First-principles data

When one Nb atom on a substrate-free 1H-MoTe2 single layer with an isolated Te vacancy in the upper atomic plane of Te is calculated with RPBE on r2SCAN+rVV10 geometries (remark: not checked against measurements; the top is a crossing of two electronic states; assumes that the spin changes freely; leaving the opening costs more), the barrier to cross the sheet from its most stable binding site is 3.96 eV.